First-principles data

At the DFT-PBEsol level, the band of the O-H stretch of OH bonded to Si (one mode per cell) at the reacting site before the step Hf-O-H* + HfCl4 → Hf-O-HfCl3* + HCl (earlier: HfCl4 binds at O-H and loses Cl as HCl, then H2O replaces the grafted group's Cl with OH, releasing HCl (three times)) on α-cristobalite SiO2(101) with a single-silanol density of 4.9 nm⁻² (slab model with a cell area of 1.6 nm²) (remark: not checked against measurements; rough, from few k-points) shows an IR intensity per cell summed over both in-plane directions of 200 km/mol.